DFT results

[DFT (r2SCAN)] V2AlC in P63/mmc, N migration by the interstitial mechanism, at the highest saddle for diffusion in three dimensions, N next to 6 V, host C displaced off the lattice sites: shortest N-V interatomic distance = 1.95 Å, N–vacancy distance (vacancy on the nearest ideal C site) = 0.07 Å